Calculated properties

Within r2SCAN meta-GGA, SrB2O4 (space group Pbcn) is found to have a u_rms(O) along a at 298 K of 0.081 Å, an RMS atomic displacement (O, b axis, 298 K) of 0.080 Å and a root-mean-square displacement of oxygen along the c axis at 298 K of 0.152 Å.
Within r2SCAN meta-GGA, Cu6MnTaSe8 (space group F-43m) (remark: without LO-TO splitting) is found to have a highest Γ-point phonon frequency of 295 cm-1.
When MgF2 (P42/mnm) is measured, the electronic permittivity is 1.9 (rutile). rutile MgF2 (space group P42/mnm) was studied in r2SCAN meta-GGA, where its frequency of the most intense Raman mode equals 413 cm-1, its percentage of the total Raman spectral area in the strongest line equals 69, its Raman scattering efficiency S of the strongest mode equals 0.41 ×10⁻⁹ per cm per sr, its total Raman scattering efficiency equals 0.6 ×10⁻⁹ per cm per sr and its average electronic dielectric constant equals 1.95.
Within r2SCAN and HSE06, Cs2KCuF6 (space group Fm-3m) is found to have an electronic part of the relative permittivity (εel) of 2.44, an ε_ion of 3.85, an index of refraction of 1.56, a birefringence Δn of 0.000, a normal-incidence reflectance below the band gap of 0.048 and an electronic polarizability volume of 13.9 Å³ per formula unit.
Cu2ZnSnSe4 (space group I-42m) was studied in r2SCAN meta-GGA, where its slope of ω(P) for the highest-energy phonon equals 4.5 cm-1/GPa, its mode Grüneisen parameter γ of the highest optical phonon equals 1.28, its lowest mode Grüneisen parameter γi, excluding modes below 50 cm-1 equals -1.8 and its modulus of volume elasticity equals 64 GPa.
Sr2Mn2O5 (space group Pbam) was studied in r2SCAN+U, where its u_rms(Sr) along a at 298 K equals 0.079 Å, its RMS atomic displacement (Sr, b axis, 298 K) equals 0.075 Å, its root-mean-square displacement of strontium along the c axis at 298 K equals 0.069 Å, its u_rms(Mn) along a at 298 K equals 0.059 Å, its RMS atomic displacement (Mn, b axis, 298 K) equals 0.061 Å and its root-mean-square displacement of manganese along the c axis at 298 K equals 0.055 Å.
Within r2SCAN+SOC, free carriers (electrons) in Ca3(BO3)As (space group P6_3/mmc) is found to have a 300 K Seebeck coefficient when doped to 1e+18 carriers per cubic centimeter of -486 uV/K, a 300 K Seebeck coefficient when doped to 1e+19 carriers per cubic centimeter of -309 uV/K, a 300 K Seebeck coefficient when doped to 1e+20 carriers per cubic centimeter of -180 uV/K and a 300 K Seebeck coefficient when doped to 1e+21 carriers per cubic centimeter of -75 uV/K.
Within HSE06+SOC, holes in Ta2NiSe7 (space group C2/m) is found to have a 900 K Seebeck coefficient when doped to 1e+18 carriers per cubic centimeter of -2 uV/K, a 900 K Seebeck coefficient when doped to 1e+19 carriers per cubic centimeter of -1 uV/K, a 900 K Seebeck coefficient when doped to 1e+20 carriers per cubic centimeter of 8 uV/K and a 900 K Seebeck coefficient when doped to 1e+21 carriers per cubic centimeter of 53 uV/K.
Within r2SCAN meta-GGA, SrMgNiH4 (space group P213) (remark: signs depend on the cell's orientation) is found to have a r41^el of -1.65 pm/V.
Within HSE06+SOC, electrons in Pt2S3 (space group R-3m) is found to have a 300 K Seebeck coefficient when doped to 1e+18 carriers per cubic centimeter of 5 uV/K, a 300 K Seebeck coefficient when doped to 1e+19 carriers per cubic centimeter of 5 uV/K, a 300 K Seebeck coefficient when doped to 1e+20 carriers per cubic centimeter of 5 uV/K and a 300 K Seebeck coefficient when doped to 1e+21 carriers per cubic centimeter of 6 uV/K.
Within r2SCAN+U, FeCrV2O8 (space group C2/m) (remark: without LO-TO splitting) is found to have a highest Γ-point phonon frequency of 958 cm-1.
Na14Cd2O9 (space group P-3) was studied in r2SCAN meta-GGA, where its electronic part of the relative permittivity (εel) equals 3.13, its ε_ion equals 4.17, its index of refraction equals 1.77, its birefringence Δn equals 0.002, its normal-incidence reflectance below the band gap equals 0.077 and its electronic polarizability volume equals 36.4 Å³ per formula unit.
NaPrO2 (space group I4_1/amd) (temperature: 300 K) was studied in r2SCAN meta-GGA, where its 50% thermal conductivity accumulation frequency equals 57 cm-1 and its 90% thermal conductivity accumulation frequency equals 205 cm-1.
Cd4Te2SeS (space group I-42m) was studied in r2SCAN+rVV10, where its root-mean-square displacement of sulfur along the c axis at 298 K equals 0.130 Å and its rms thermal displacement of S atoms normal to the c axis at 298 K equals 0.126 Å.
Within r2SCAN meta-GGA, ZnGeAsP (space group Cc) (temperature: 600 K) is found to have a 50% thermal conductivity accumulation frequency of 51 cm-1 and a 90% thermal conductivity accumulation frequency of 108 cm-1.
Within HSE06+SOC, holes in CaSeO4 (space group I41/a) (remark: The holes are so heavy that they may hop rather than move in bands, which the calculation assumes) is found to have a 900 K Seebeck coefficient when doped to 1e+18 carriers per cubic centimeter of 895 uV/K, a 900 K Seebeck coefficient when doped to 1e+19 carriers per cubic centimeter of 696 uV/K, a 900 K Seebeck coefficient when doped to 1e+20 carriers per cubic centimeter of 498 uV/K and a 900 K Seebeck coefficient when doped to 1e+21 carriers per cubic centimeter of 300 uV/K.
Within r2SCAN+SOC, ZrGeTeSe3 (space group Cmc21) (remark: The undoped crystal's own electrons and holes change the coefficient by 10 μV/K or more up to 10¹⁸ per cm³ at 600 K and up to 10¹⁹ at 900 K, and the second set's often at heavier doping and lower temperature too. Those values hang on the gap, and on giving electrons and holes the same relaxation time. r2SCAN usually makes a gap too narrow. HSE06 gives these bands a gap of 0.86 eV) is found to have an intrinsic Seebeck coefficient at room temperature with DOS scattering of 392 uV/K, an intrinsic Seebeck coefficient at 600 K with DOS scattering of 256 uV/K and an intrinsic Seebeck coefficient at 900 K with DOS scattering of 195 uV/K.
Electrons in GaRhS3 (space group Pnma) was studied in r2SCAN+SOC, where its 300 K Seebeck coefficient when doped to 1e+18 carriers per cubic centimeter equals -665 uV/K, its 300 K Seebeck coefficient when doped to 1e+19 carriers per cubic centimeter equals -467 uV/K, its 300 K Seebeck coefficient when doped to 1e+20 carriers per cubic centimeter equals -274 uV/K and its 300 K Seebeck coefficient when doped to 1e+21 carriers per cubic centimeter equals -115 uV/K.
Within PBEsol+SOC, GeSbTe3 (space group R3m) is found to have a temperature coefficient of resistance (TCR) at room temperature of 0.34 % per K, a volume resistivity at 77 K of 7.1 micro-ohm cm, a 8 nm wire resistivity at room temperature along the best of three axes of 49 micro-ohm cm, a current-weighted average electron MFP ⟨ℓ⟩ at room temperature of 5.0 nm, a transport relaxation time τtr (Drude model, 300 K) of 6.5 fs and a Wiedemann–Franz electronic thermal conductivity at room temperature of 22 W/m-K.
Within r2SCAN+SOC, valence-band holes in BaCa2MgSi2O8 (space group P-3m1) is found to have a 300 K Seebeck coefficient when doped to 1e+18 carriers per cubic centimeter of 654 uV/K, a 300 K Seebeck coefficient when doped to 1e+19 carriers per cubic centimeter of 457 uV/K, a 300 K Seebeck coefficient when doped to 1e+20 carriers per cubic centimeter of 264 uV/K and a 300 K Seebeck coefficient when doped to 1e+21 carriers per cubic centimeter of 123 uV/K.
Experiment gives LiZnN (F-43m) a density of 4.61 g/cm³ (antifluorite type). LiZnN (space group F-43m) was studied in r2SCAN meta-GGA, where its energy above the ground-state hull equals 0.0 meV/atom, its atomization energy per atom equals 3.00 eV atom⁻¹ and its theoretical density equals 4.98 g/cm^3.
Within r2SCAN meta-GGA, Ba3Sc2O6 (space group I4/mmm) is found to have a Ba phonon band center of 105 cm-1, a Sc phonon band center of 304 cm-1 and an O phonon band center of 336 cm-1.
Within r2SCAN meta-GGA, NaLiNb2O4 (space group P-3m1) (at 300 K) is found to have a 50% thermal conductivity accumulation frequency of 169 cm-1 and a 90% thermal conductivity accumulation frequency of 283 cm-1.
Free carriers (electrons) in AlGeS (space group R-3m) was studied in r2SCAN+SOC (remark: The undoped crystal's own electrons and holes change the coefficient by 10 μV/K or more up to 10¹⁸ per cm³ at 600 K and up to 10¹⁹ at 900 K, and the second set's often at heavier doping and lower temperature too. Those values hang on the gap, and on giving electrons and holes the same relaxation time. r2SCAN usually makes a gap too narrow. HSE06 gives these bands a gap of 0.78 eV), where its 900 K Seebeck coefficient when doped to 1e+18 carriers per cubic centimeter equals -19 uV/K, its 900 K Seebeck coefficient when doped to 1e+19 carriers per cubic centimeter equals -279 uV/K, its 900 K Seebeck coefficient when doped to 1e+20 carriers per cubic centimeter equals -306 uV/K and its 900 K Seebeck coefficient when doped to 1e+21 carriers per cubic centimeter equals -137 uV/K.